With rVV10, we obtain for 1T-TiTe$_{2}$ in P-3m1, no. 164 (+1.5% shear strain between [1-100] and [11-20]) (remark: without LO-TO splitting) an ω$_{max}$(Γ) of 251 cm-1.
Calculations on ordered In$_{0.6}$Al$_{0.4}$P$_{0.2}$Sb$_{0.8}$ in R3m, no. 160 (+3% biaxial strain in the (0001) plane, other dimensions held) with DFT (PBEsol) (remark: without LO-TO splitting) yield an ω$_{max}$(Γ) of 395 cm-1.
With DFT (PBEsol), we obtain for La$_{2}$Ag$_{2}$SiAl in P3m1, no. 156 (remark: without LO-TO splitting) an ω$_{max}$(Γ) of 270 cm-1.
Calculations on VRuF$_{6}$ in R-3, no. 148 with DFT (r2SCAN) (remark: without LO-TO splitting) yield an ω$_{max}$(Γ) of 543 cm-1.
Calculations on CrB$_{4}$ in Immm, no. 71 (+1.6% uniaxial strain along [100]) with DFT (PBEsol) (remark: without LO-TO splitting) yield an ω$_{max}$(Γ) of 955 cm-1.
Calculations on In2Se2S in Cm with HSE06+D3(BJ) (remark: without LO-TO splitting) yield an ω$_{max}$(Γ) of 316 cm-1.
Calculations on MgGeN2 in R3m (+1% uniaxial strain along [0001]) with DFT (PBEsol) (remark: without LO-TO splitting) yield an ω$_{max}$(Γ) of 817 cm-1.
Calculations on Na$_{3}$TaSe$_{4}$ in I-42m, no. 121 with r2SCAN+D3(BJ)-ATM (remark: without LO-TO splitting) yield an ω$_{max}$(Γ) of 278 cm-1.